Relaxed structures from a DFT study of the reaction CH3CH2OH* → CH3CHOH* + H* on Mo(110) precovered with 1.7 PhEt per nm²

They can include metastable forms and reference structures, such as a clean host or a free molecule. Learned potentials proposed many of the starting structures, and made any amorphous part.

A slab (C24H30Mo100), relaxed in rev-vdW-DF2 with the first 50 atoms held:
154
Lattice="13.6343 0 0 -4.5448 12.8545 0 0 0 25" pbc="T T F"
Mo 0 0 6
Mo 2.727 0 6
Mo 5.454 0 6
Mo 8.181 0 6
Mo 10.907 0 6
Mo -0.909 2.571 6
Mo 1.818 2.571 6
Mo 4.545 2.571 6
Mo 7.272 2.571 6
Mo 9.998 2.571 6
Mo -1.818 5.142 6
Mo 0.909 5.142 6
Mo 3.636 5.142 6
Mo 6.363 5.142 6
Mo 9.089 5.142 6
Mo -2.727 7.713 6
Mo 0 7.713 6
Mo 2.727 7.713 6
Mo 5.454 7.713 6
Mo 8.181 7.713 6
Mo -3.636 10.284 6
Mo -0.909 10.284 6
Mo 1.818 10.284 6
Mo 4.545 10.284 6
Mo 7.272 10.284 6
Mo 0.909 1.286 8.226
Mo 3.636 1.286 8.226
Mo 6.363 1.286 8.226
Mo 9.089 1.286 8.226
Mo 11.816 1.286 8.226
Mo 0 3.856 8.226
Mo 2.727 3.856 8.226
Mo 5.454 3.856 8.226
Mo 8.181 3.856 8.226
Mo 10.907 3.856 8.226
Mo -0.909 6.427 8.226
Mo 1.818 6.427 8.226
Mo 4.545 6.427 8.226
Mo 7.272 6.427 8.226
Mo 9.999 6.427 8.226
Mo -1.818 8.998 8.226
Mo 0.909 8.998 8.226
Mo 3.636 8.998 8.226
Mo 6.363 8.998 8.226
Mo 9.089 8.998 8.226
Mo -2.727 11.569 8.226
Mo 0 11.569 8.226
Mo 2.727 11.569 8.226
Mo 5.454 11.569 8.226
Mo 8.181 11.569 8.226
Mo 8.192 0.003 10.438
Mo 1.826 2.567 10.443
Mo 10.013 2.572 10.439
Mo 3.645 5.15 10.447
Mo 0.006 7.709 10.448
Mo 8.193 7.712 10.435
Mo -3.62 10.287 10.448
Mo 1.822 10.279 10.431
Mo 9.09 12.838 10.448
Mo 2.711 0 10.457
Mo 5.452 0.003 10.476
Mo 10.904 0.011 10.46
Mo -0.892 2.555 10.47
Mo 4.539 2.589 10.453
Mo 7.293 2.565 10.469
Mo 0.917 5.133 10.462
Mo 6.364 5.125 10.457
Mo 9.069 5.141 10.462
Mo 11.797 5.153 10.454
Mo -2.732 7.725 10.458
Mo 2.738 7.71 10.458
Mo 5.472 7.7 10.467
Mo -0.903 10.278 10.466
Mo 4.528 10.291 10.454
Mo 7.268 10.288 10.479
Mo 6.339 1.292 12.579
Mo 11.835 1.27 12.585
Mo 5.477 3.844 12.571
Mo 8.217 3.844 12.596
Mo 10.934 3.832 12.569
Mo -0.044 3.896 12.605
Mo -0.864 6.424 12.601
Mo 1.805 6.436 12.582
Mo 4.523 6.42 12.601
Mo -1.798 8.97 12.588
Mo 0.919 8.99 12.581
Mo 3.646 8.986 12.578
Mo 6.334 8.99 12.586
Mo 0.007 11.532 12.575
Mo -2.712 11.558 12.588
Mo 8.207 11.57 12.568
Mo 0.928 1.297 12.7
Mo 3.675 1.257 12.746
Mo 9.101 1.263 12.692
Mo 2.729 3.842 12.68
Mo 7.273 6.428 12.709
Mo 10.037 6.398 12.735
Mo 9.121 8.978 12.681
Mo 2.743 11.563 12.691
Mo 5.495 11.549 12.752
C 7.417 0.391 14.591
C 1.139 3.046 14.58
C 7.44 8.067 14.592
C 8.545 5.871 14.727
C 2.161 0.814 14.818
H 6.528 1.015 14.845
H 0.25 3.673 14.842
C 3.912 11.026 14.842
C 9.869 0.223 14.913
C 8.7 1.045 14.873
C 3.483 1.418 14.93
C 0.953 1.611 14.865
C 3.585 2.866 14.883
C 2.42 3.693 14.868
H 4.375 6.14 14.87
C 9.849 6.51 14.915
C 7.297 6.623 14.87
C 9.903 7.955 14.916
H 6.542 8.669 14.864
C 8.716 8.746 14.867
C 5.232 11.632 14.944
C 2.703 11.811 14.871
H 8.496 4.82 15.06
H 4.532 3.304 15.221
H 3.826 9.98 15.169
H 0.572 11.718 15.201
H -2.466 12.63 15.171
H 10.797 0.667 15.277
H 2.438 4.683 15.326
H -2.806 8.421 15.271
H 8.714 9.736 15.33
H 4.267 0.859 15.445
H 8.715 2.026 15.353
H 10.65 5.953 15.405
H 6.032 11.072 15.435
H 12.548 1.751 15.477
H 13.24 0.118 15.621
H 1.439 10.224 15.558
H 4.78 7.67 15.714
C 1.507 11.322 15.655
C -0.178 1.192 15.776
H 6.332 4.995 15.848
C 4.87 6.575 15.774
C 6.309 6.1 15.895
H 4.265 6.232 16.628
H 6.687 6.373 16.902
C 1.564 11.722 17.136
C 0.13 1.466 17.254
H 1.596 12.817 17.252
H 0.329 2.535 17.422
H 1.018 0.904 17.58
H 2.465 11.309 17.615
H 0.683 11.347 17.679
H 12.919 1.171 17.896
